Computed values

crystal	symmetry	system	functional	result
orthorhombic CrKAsO₄	Pna2₁	-	PBE+U	unit-cell parameter a 8.804 angstrom; lattice parameter b 9.447 angstrom; unit-cell parameter c 5.512 angstrom
In2TeSe	-	sheet	r2SCAN meta-GGA	unit-cell parameter a 4.203 angstrom; lattice parameter b 22.49 angstrom; mean distance to the closest neighbouring atom 2.738 angstrom; vertical distance between the top and bottom atoms 3.894 angstrom; d_min(Te–first shell) 2.841 angstrom; d_max from Te to its first coordination shell 2.905 angstrom